Simulation summary

With optB88-vdW//rev-vdW-DF2, we obtain for the cyclopentadienyl complex [AlCp(CH3CH(CH2)CH3)2] on the (Al,Rh)-terminated RhAl(110) facet (remark: the same calculation in rev-vdW-DF2 missed its lab check; some starts fell apart, so it may be short-lived) a formation energy (against Al(CH3CH(CH2)CH3)2Cp(g)) of -2.47 eV and a formation energy (against Al(s), CH4(g) and H2(g)) of 8.19 eV.
Calculations on the first intermediate (INT1) of NH3-promoted hydrolytic Si–N scission in the SiN_x model cluster Si(OH)3-NH2 in water (3 further explicit waters, etchant at 1 mol/L, associative path; at this point: adduct) with ωB97M-V/SMD//B3LYP-D4 yield a Si-N Wiberg bond order (bond to the leaving group) of 0.37, an intrinsic atomic orbital charge on the central Si of 1.83 e and an intrinsic atomic orbital charge on the leaving N of -0.76 e.
With LDA on r2SCAN+rVV10 geometries, we obtain for a wurtzite-phase AlN (0001) layer between two grounded Nb-terminated NbN (111) contacts (thickness 8 cation planes, B1-NbN strained in plane to the ferroelectric, atomically sharp interfaces, monodomain) (remark: the same calculation in HSE06 missed its lab check; an electrode reconstructed) an electron barrier (interface that the polarization points away from) of 2.43 eV, an electron barrier (interface that the polarization points toward) of 1.93 eV, a hole barrier (interface that the polarization points away from) of 1.88 eV and a hole barrier (interface that the polarization points toward) of 2.38 eV.
Calculations on an isolated system of one neutral boron atom and one neutral manganese atom (lowest electronic state found, relative to the separated-atom limit) with scalar-relativistic PBE0 (remark: not checked against measurements) yield an interaction energy (1.4 Å apart) of 0.722 eV, an interaction energy (1.5 Å apart) of -0.171 eV and an interaction energy (1.6 Å apart) of -0.864 eV.